Calculated properties

[HSE06] near-interfacial V_O in an amorphous SiO2/InGaZnO4 bilayer, both layers amorphous, a-InGaZnO4 side, 0.7 Å from interface 2, local coordination 1 In + 1 Si + 1 Zn (remark: one site in one model; one charge is only metastable; the glass itself may hold the carrier; a lower structure may be missing; this method missed its lab check): vertical CTL (+1 → +2) referenced to the VBM of a-InGaZnO4 = 2.04 eV, relaxation energy after the vertical transition from charge +1 to +2 = 1.42 eV, mass-weighted displacement ΔQ between charge states +2 and +1 = 5.6 amu^½ Å
[HSE06] interstitial-type H defect near the boundary of non-crystalline Al2O3 on non-crystalline InGaZnO4, 5.2 Å from interface 2 in a-Al2O3, bonded to 1 O for q = +1 and to 1 Al for q = -1 (remark: one site in one model; one charge is only metastable; this method missed its lab check; includes rebonding): vertical CTL (0 → +1) referenced to the VBM of a-InGaZnO4 = 0.18 eV, relaxation energy after the vertical transition from charge 0 to +1 = 5.38 eV, mass-weighted displacement ΔQ between charge states +1 and 0 = 12.4 amu^½ Å